DFT results

We ran HISS on Zr2RuVN4 (P3m1) (on the lattice of Zr2NbVN4) and found that its density of states within about 0.2 eV of the Fermi level is 0.461 states/eV per atom.
When Ga2Al2N3As (P3m1) (+1% biaxial strain in the (0001) plane) is calculated with LDA, the density of states within about 0.2 eV of the Fermi level is 0.126 states/eV per atom.
As measured, unstrained Ni3Fe (Cu3Au type, Pm-3m) has an ordered moment of 2.99 μB (for Fe, ordered state). We ran LDA on L12 Ni3Fe (Pm-3m) (+2.4% biaxial strain in the (001) plane) and found that its density of states within about 0.2 eV of the Fermi level is 0.775 states/eV per atom, its mean Fermi velocity is 2.830 10⁵ m/s, its spin polarisation near the Fermi level is -59.28 %, its largest spin moment on one atom is 2.815 μB, its energy relative to the unstrained cell is 10.63 meV/atom and its mean in-plane stress, positive in tension is 5.896 GPa.
When Cu2AgB (R3m) (on the lattice of Pd2AgB) is calculated with r2SCAN, the density of states within about 0.2 eV of the Fermi level is 0.339 states/eV per atom, the mean Fermi velocity is 7.092 10⁵ m/s, the Drude plasma energy (mean over directions) is 6.544 eV, the Drude plasma energy (in the basal plane) is 6.591 eV, the Drude plasma energy (along c) is 6.447 eV and the resistivity times mean free path, ρλ (mean over directions) is 10.32 10⁻¹⁶ Ω m².
We ran LDA (VWN) on CaAuCu (Imm2) and found that its density of states within about 0.2 eV of the Fermi level is 0.366 states/eV per atom.
When ZrSnTe4 (P2/m) is calculated with r2SCAN+D3(BJ) (remark: doubtful), the density of states within about 0.2 eV of the Fermi level is 0.339 states/eV per atom.
We ran r2SCAN on TaNbMo (Imma) (on the lattice of ZrNbMo) and found that its density of states within about 0.2 eV of the Fermi level is 0.450 states/eV per atom, its Drude plasma energy (mean over directions) is 4.317 eV and its resistivity times mean free path, ρλ (mean over directions) is 15.95 10⁻¹⁶ Ω m².
We ran r2SCAN+rVV10 on ordered TaVW0.5Mo0.5 (P4mm) and found that its density of states within about 0.2 eV of the Fermi level is 1.036 states/eV per atom.
We ran r2SCAN+SOC on NbPt2 (Immm) and found that its density of states within about 0.2 eV of the Fermi level is 0.530 states/eV per atom and its mean Fermi velocity is 6.107 10⁵ m/s.
We ran OFR2 on Ta3NbRh4In2 (Amm2) (+1.6% biaxial strain in the (010) plane, other dimensions held) and found that its density of states within about 0.2 eV of the Fermi level is 0.751 states/eV per atom.
We ran PBEsol on trigonal barium disilicide (+2.4% uniaxial strain along [0001]) and found that its density of states within about 0.2 eV of the Fermi level is 0.354 states/eV per atom, its mean Fermi velocity is 5.988 10⁵ m/s, its energy relative to the unstrained cell is 2.804 meV/atom and its uniaxial stress, positive in tension is 1.374 GPa.
We ran AM05 on NbVRh2Pt2Zn2 (C222) and found that its density of states within about 0.2 eV of the Fermi level is 0.534 states/eV per atom, its spin polarisation near the Fermi level is 33.62 % and its largest spin moment on one atom is 0.438 μB.
When Hf2ZrN2 (R-3m) is calculated with HSE06, the density of states within about 0.2 eV of the Fermi level is 0.223 states/eV per atom.
We ran M06-SX on TiZn2Sb (I-4m2) (on the lattice of ZrZn2Sb) and found that its density of states within about 0.2 eV of the Fermi level is 0.321 states/eV per atom and its mean Fermi velocity is 6.540 10⁵ m/s.
We ran HSE06 on ordered W0.25Mo0.75N (Cmm2) and found that its density of states within about 0.2 eV of the Fermi level is 0.413 states/eV per atom.
We ran LDA on Au2CuZn (P4/mmm) and found that its density of states within about 0.2 eV of the Fermi level is 0.269 states/eV per atom.